Calculated properties

Calculations on a Ru_i^0 center in face-centered cubic ruthenium (27-atom supercell) with PBEsol yield a largest displacement magnitude among host-lattice atoms of 1.045 Å.